formula & theory & remark & segregation energy from its most stable site in bulk Ru (negative if bound) [eV] \\
\hline
O diffusion along the (21-31) twin boundary in hcp Ru & DFT (r2SCAN) & this method missed its lab check & -2.06 \\